First-principles data

crystal & symmetry & functional & shear modulus [GPa] & Young's modulus [GPa] \\
\hline
Ca$_{2}$AcPBr$_{4}$ & P3m1 & DFT-r2SCAN & 9 & 21 \\
U$_{2}$Ti & P6/mmm & DFT-r2SCAN & 138 & 311 \\
RhCu$_{7}$Al$_{6}$ & P3m1 & DFT-r2SCAN & 62 & 161 \\
HfZr$_{2}$As$_{3}$ & I4/mmm & DFT-r2SCAN & 67 & 171 \\
NbNi$_{4}$IrCuTe$_{2}$ & C2/m & DFT-r2SCAN & 60 & 154 \\
ordered K$_{0.5}$Na$_{0.5}$H$_{2}$N$_{3}$O$_{9}$ & P1 & r2SCAN+rVV10 & 5 & 14 \\
PrB2C2 & P4/mbm & DFT-r2SCAN & 126 & 306 \\
Lu$_{5}$Se$_{6}$S$_{2}$ & P4$_{3}$32 & r2SCAN+rVV10 & 26 & 64 \\